Computed values

Mo2RuAl4B2 (Pmmn)
functional: PBEsol
resistivity ρ at 300 K: 37 μΩ·cm

RbTiTaO5 (Pnma), temperature: 300
functional: Boltzmann equation in r2SCAN+rVV10
mean phonon thermal conductivity κph at room temperature calculated using r2SCAN with van der Waals corrections: 2.87 W/m-K
minimum over directions of the lattice thermal conductivity κl at room temperature from r2SCAN Boltzmann transport: 1.17 W/m-K
r2SCAN Boltzmann-transport lattice thermal conductivity anisotropy (highest/lowest direction) at room temperature: 4.18
mean phonon Γ/ω at room temperature (r2SCAN BTE): 2.56 %
off-diagonal fraction κOD/κL at room temperature (BTE, r2SCAN): 12.70 %